1. CaAg<sub>4</sub>F<sub>6</sub> (space group P1): r2SCAN electron mass 8° off the [1−11] direction 0.51 m₀, electron effective mass m<sub>e</sub>* at 12° from a 0.57 m₀, electron mass 6° off the [111] direction 0.67 m₀
2. FrCoFeF<sub>6</sub> (space group Imma): r2SCAN+U m<sub>h</sub>* along a 6.1 m₀, effective mass of holes in the c direction 17 m₀, hole effective mass along the b axis 29 m₀
3. SrAg<sub>2</sub>TeO<sub>6</sub> (space group P2<sub>1</sub>/c): r2SCAN 2p-projected electron count per O site in the occupied bands 5.0, mean energy of the filled oxygen 2p states measured from the valence band edge -2.98 eV
4. Na2CoAuO4 (space group Amm2): r2SCAN+U magnetization M 0.0 μB per atom
5. CsPbCuS<sub>2</sub> (space group P2/c): r2SCAN+rVV10 EFG V<sub>zz</sub> (Cu) -11.2 ×10²¹ V/m², (V<sub>xx</sub> − V<sub>yy</sub>)/V<sub>zz</sub> at the Cu site 0.15, magnitude of the Cu quadrupole coupling constant 59.4 MHz, maximum copper nuclear quadrupole resonance (NQR) frequency 29.8 MHz, EFG V<sub>zz</sub> (S) -4.04 ×10²¹ V/m², (V<sub>xx</sub> − V<sub>yy</sub>)/V<sub>zz</sub> at the S site 0.38
6. BaMn<sub>2</sub>V<sub>2</sub>O<sub>8</sub> (space group I4<sub>1</sub>/acd): HSE06 largest unsigned sphere-projected magnetic moment among manganese sites 4.17 Bohr magnetons
7. Cu<sub>2</sub>ZrTeSeS (space group C2/m): r2SCAN mean energy of the filled tellurium 5p states measured from the valence band edge -2.93 eV, 4p-projected electron count per Se site in the occupied bands 4.8, mean energy of the filled selenium 4p states measured from the valence band edge -4.04 eV, 3p-projected electron count per S site in the occupied bands 4.7, mean energy of the filled sulfur 3p states measured from the valence band edge -4.27 eV
8. Nb<sub>2</sub>MoRh (space group P4/mmm): r2SCAN reflectance at 450 nm 58 %, reflectance at 550 nm 67 %, reflectance at 633 nm 70 %, reflectance at 650 nm 71 %